{"compound": "ZrW2N3", "space_group": "I4/mmm", "method": "optB86b-vdW", "volume per atom [Å³/atom]": 10.7}